Computed values

DD-r²SCAN gives a Zn dopant on a Si site in zinc-blende SiGe (No. 216) (chemically ordered alloy, total spin moment of 2 μ_B in the 0 charge state and 1 μ_B in the -1 charge state) (remark: the spin is unsure; depends on the cell's size; such barriers missed their lab check, and real ones can be far lower) a Marcus capture barrier (hole capture at charge -1) of 0.14 eV.
G0W0@ωB97X-D3(BJ)//ωB97X-D3(BJ) gives gaseous SnMe2(NMe2) (name: (dimethylamido)dimethyltin) (remark: not checked against measurements) a binding energy of occupied level 13 (counted from the highest, with levels of like energy grouped) of 14.9 eV, a binding energy of occupied level 14 (counted from the highest, with levels of like energy grouped) of 15.2 eV, a binding energy of occupied level 15 (counted from the highest, with levels of like energy grouped) of 16.1 eV, a binding energy of occupied level 16 (counted from the highest, with levels of like energy grouped) of 19.9 eV, a binding energy of occupied level 17 (counted from the highest, with levels of like energy grouped) of 21.9 eV and a binding energy of occupied level 18 (counted from the highest, with levels of like energy grouped) of 22.2 eV.
r²SCAN+rVV10//rev-vdW-DF2 gives CH3CHCH2_ad on the RhAl(110) facet terminated by both Al and Rh and already bearing Al(CH3) at a surface density of 5.9 nm⁻² (simulation cell of 1.01 nm² in the surface plane) (remark: the same calculation in rev-vdW-DF2 missed its lab check on clean surfaces) an adsorption energy (negative if bound) of -0.22 eV.
transition-state theory on r²SCAN+rVV10 gives the ligand transfer F* + In(CH3)3 → CH3* + InF(CH3)2, which hands CH3 to a top Si atom (originally bonded to 3 O and 1 F) on amorphous SiO2 with 4.1 F/nm² (lateral cell area of 1.45 nm²) (remark: this method missed its lab check on barriers; one patch of a glass that a learned potential made; the surface is metastable, as it has a lower form) a log10 of the rate of crossing the barrier in s⁻¹ (from the gas at 1 Torr, per free site, 150 °C) of -8.4, a log10 of the rate of crossing the barrier in s⁻¹ (from the gas at 1 Torr, per free site, 250 °C) of -6.8, a log10 of the rate of crossing the barrier in s⁻¹ (from the gas at 1 Torr, per free site, 350 °C) of -5.8, a log10 of the rate constant of crossing the barrier in s⁻¹ (from the adsorbed state, 150 °C) of -4.2, a log10 of the rate constant of crossing the barrier in s⁻¹ (from the adsorbed state, 250 °C) of -1.3 and a log10 of the rate constant of crossing the barrier in s⁻¹ (from the adsorbed state, 350 °C) of 0.7.
transition-state theory on PBEsol with r²SCAN+rVV10's prefactor predicts that a single Zn adatom on clean GaAs(110) (remark: the same calculation in r2SCAN+rVV10 missed its lab check on barriers) has a rate per path of hopping in the easiest direction (25 °C) of 2700 s⁻¹, a rate per path of hopping in the easiest direction (100 °C) of 180000 s⁻¹, a rate per path of hopping in the easiest direction (250 °C) of 2.3e+07 s⁻¹ and a rate per path of hopping in the easiest direction (400 °C) of 3.3e+08 s⁻¹.
r²SCAN+rVV10 predicts that adsorbed NO on Si(111):Cl with every surface Si site bearing one Cl (coverage 0.87 per nm², reacted: its N on 2 Si, its O on 1 Si, inserted into a surface bond, and in the surface 1 Si-Si bond opened) (remark: not checked against measurements; other products may be lower) has a reactive adsorption energy from the gas (negative if exothermic) of -0.23 eV.
RPBE//rev-vdW-DF2 predicts that Ru(hfac)2(CO)2 adsorbed on Ru(0001) precovered with 23.9 B per nm² (1.59 nm² cell, hfac: hexafluoroacetylacetonate) (remark: the same calculation in rev-vdW-DF2 missed its lab check on clean surfaces; the search may have missed a lower arrangement of the layer) has an adsorption energy (negative if bound) of 0.59 eV.
r²SCAN ΔSCF on r²SCAN+rVV10 geometries predicts that a surface Hf atom (bonded to 5 O, and to O of the adsorbate; 1.9 Å below the adsorbate-free surface's top heavy atom) beside reacted EtOH (split into C2H5O (on Hf) and H (on O)) on bare amorphous HfO2 (coverage 0.84 per nm²) (remark: its lab check passed, but had no case like this; one small patch, and a learned potential made the glass; other products may be lower; less sure for a transition metal in a compound) has a core-level Hf 4f7/2 binding-energy shift (relative to the substrate's own line) of -0.19 eV, an initial-state part of the Hf 4f7/2 shift (relative to the substrate's own line) of -0.27 eV and a final-state (screening) part of the Hf 4f7/2 shift (relative to the substrate's own line) of 0.08 eV.
r²SCAN predicts that interstitial Ag in TiSi (No. 62) (remark: not checked against measurements; it pushes an atom of Si off its site) has a solution energy (against bulk Ag) of 5.32 eV.
HSE06 predicts that interstitial Mo in ScAl7N8 (Cm) (an ordered alloy) has a distance from the Mo atom to its nearest neighbour, N (charge -3) of 2.16 Å.
ωB97M-V/SMD//B3LYP-D4 gives aq. Br2 oxidation of GeH2(OH)-SeGeH3 (Ge-Se bond, GeSe cluster model) (with 3 extra water molecules treated explicitly, 1 mol L⁻¹ etchant, oxidation via a multistep mechanism) (remark: this method missed its lab check; no saddle was found, so a constrained structure stands in for it) a Gibbs energy of the second transition state relative to the separated reactants (Ge-O forms, Ge-Se breaks and Br-Br breaks, 25 °C) of 6.5 kJ/mol.
harmonic transition-state theory on r²SCAN+rVV10//rev-vdW-DF2 gives MoOBr(ads) → MoBr(ads) + O(ads) on Si-terminated Mo3Si(110) at an O precoverage of 8.9 nm⁻² (simulation cell of 1.35 nm² in the surface plane) (remark: the same calculation in rev-vdW-DF2 missed its lab check on clean surfaces' barriers; the surface itself rearranges; the layer has a lower arrangement that the search missed; the layer rearranges into a higher form than its reference, and a lower one may exist) a log10 of the forward rate constant in s⁻¹ (200 °C) of 5.6, a log10 of the forward rate constant in s⁻¹ (300 °C) of 6.9 and a log10 of the forward rate constant in s⁻¹ (400 °C) of 7.8.